GGA-PBE gives Sr2OI2 in Cmmm a mean electron mass of 0.65 electron masses.
GGA-PBEsol predicts that B2 cobalt aluminide (10 GPa) has a density of states within about 0.2 eV of the Fermi level of 0.369 states/eV per atom.
GGA-PBEsol predicts that Ca3O9SnTi2 in #65 has a volume of 11.9 Å³ per atom.
GGA-PBE predicts that GaInNSb in #25 has a volume of 22.0 Å³ per atom.